Computed values

compound; system; functional; average partial charge from Bader analysis of 4 phosphorus atoms 2.5 Å away from the defect center [e]; average partial charge from Bader analysis of 12 gallium atoms 3.9 Å away from the defect center [e]
Ga1 P1; Cd-on-Ga substitution (Cd_Ga), charge -1; DFT (r2SCAN); -0.81; 0.80